First-principles data

r2SCAN meta-GGA gives an extra Ru atom in amorphous Ta2O5 (charge 0, mean over cells' lowest sites) (remark: a learned potential made the glass) a QTAIM charge of Ru of 0.61 e and a net spin magnetization of 0 μ_B.
r2SCAN meta-GGA gives N on O's site in monoclinic ZrO2 [P21/c] (in its lowest form at each charge) (remark: not checked against measurements) a relaxation volume for q = +4, E<sub>F</sub> at the VBM of 9.2 Å³ and a defect relaxation volume in charge state +4 at E<sub>F</sub> = E<sub>CBM</sub> of 9.7 Å³.
HSE06 on r²SCAN geometries predicts that an O vacancy (charge +1; the missing O was bonded to 2 Ga and 2 Zn; nearest metals Zn at 1.9 Å, Ga at 2.0 Å, Ga at 2.5 Å, Zn at 2.6 Å and Zn at 3.1 Å) in a-GaZnO (Ga:Zn = 1:1) (remark: not checked against measurements; a learned potential made the glass; this form is never the stable one in HSE06) has an In, Ga and H hyperfine-induced ESR width (SD of the full spectrum about its centre) of 33.7 mT, a standard deviation σ of the entire In, Ga and H hyperfine pattern in ESR after removing the nucleus with the largest contribution of 3.3 mT and a PR_spin (fraction of cell, ≈160 atoms) of 0.046.
RPBE ΔSCF on r²SCAN+rVV10 geometries gives a Sn atom (bonded to 3 Cu of the surface) of reacted SnI4 (split into I2Sn (on Cu) and 2 × I (on Cu)) on bare Cu(111) (coverage 1.14 per nm²) (remark: its lab check passed, but had no case like this; its calibration, in a metal, may not carry over; other products may be lower) a Sn 3d5/2 BE (vs. E<sub>F</sub>, one-point calibration to experiment) of 485.58 eV.